Q: What does r2SCAN shifted to the HSE06 gap with spin–orbit coupling give for rhombohedral AgScTe₂ in R3m?
A: The ordinary index no at 589 nm (E ⊥ c) is 3.92 and the refractive index nc at 589 nm is 3.78.

Task: estimate the GW (G0W0 from r2SCAN) result for cubic lanthana.
Answer: QP renormalization factor Z_VBM 0.76 and Z_CBM 0.83

Task: estimate the DFT (r2SCAN) result for tetragonal Ni₅Zn₄Al in P4/mmm.
Answer: G-modulus 63.1 GPa, Young's modulus E 169 GPa, Poisson's coefficient ν 0.34, crystallographic density Dx 8.32 g/cm^3, B 171 GPa and AU 4.8

Task: estimate the DFT (r2SCAN) result for trigonal CaMgIr₂Ga₂ in P3̄m1.
Answer: 11 component of the elastic stiffness tensor in Voigt notation 210 GPa, 12 component of the elastic stiffness tensor in Voigt notation 87.1 GPa, 13 component of the elastic stiffness tensor in Voigt notation 47.5 GPa, 33 component of the elastic stiffness tensor in Voigt notation 97.8 GPa, 44 component of the elastic stiffness tensor in Voigt notation 44.5 GPa and 14 component of the elastic stiffness tensor in Voigt notation 21.9 GPa

Task: estimate the DFT (r2SCAN) result for LaCu2Al2 in I4/mmm.
Answer: average volume per atom 19.0 Å³/atom

Task: estimate the DFT (r2SCAN) result for monoclinic RbCuMnSe₂S in P2₁/m.
Answer: net spin moment 0.50 μB/atom

Q: What does DFT (r2SCAN) give for UAuGa in P63/mmc?
A: The reflectance at a wavelength of 450 nm is 58 %, the reflectance at a wavelength of 550 nm is 59 %, the reflectance at a wavelength of 633 nm is 59 % and the reflectance at a wavelength of 650 nm is 59 %.

Task: estimate the DFT (r2SCAN) result for Na3Cm2(BO3)3 in Amm2.
Answer: average volume per atom 11.8 Å³/atom